First-principles data

crystal & symmetry & case & method & remark & result \\
\hline
zinc-blende InP & F-43m & Mg on In's site next to Sn on In's site, charge 0, atom: Mg with 4 P at 2.50 to 2.55 Å, part of the defect & HSE06 ΔSCF on r²SCAN geometries & such values missed their lab check, which had only other elements; one k-point can split like atoms by about 0.3 eV; the frozen core may make Mg's shifts 10 to 20% too large & core-level Mg 2p binding-energy shift (relative to Mg on In's site at charge -1) 0.32 eV \\
wurtzite GaN & P6$_3$mc, hexagonal & lithium interstitial defect paired with substitutional magnesium on the gallium site ($\mathrm{Li_{i}}$–$\mathrm{Mg_{Ga}}$), charge 0, atom: Mg with 4 N at 1.96 to 2.11 Å and 1 Li at 2.30 Å, part of the defect & HSE06 ΔSCF on r²SCAN geometries & such values missed their lab check, which had only other elements; the frozen core may make Mg's shifts 10 to 20% too large & core-level Mg 2p binding-energy shift (relative to Mg on Ga's site at charge -1) 0.67 eV \\
zinc-blende GaP & F-43m, cubic & substitutional sulfur on the phosphorus site paired with substitutional magnesium on the gallium site ($\mathrm{S_{P}}$–$\mathrm{Mg_{Ga}}$), charge 0, atom: Mg with 3 P at 2.45 Å and 1 S at 2.47 Å, part of the defect & PBEsol ΔSCF on r²SCAN geometries & such values missed their lab check, which had only other elements; one k-point can split like atoms by about 0.3 eV; the frozen core may make Mg's shifts 10 to 20% too large & core-level Mg 2p binding-energy shift (relative to Mg on Ga's site at charge -1) 0.74 eV \\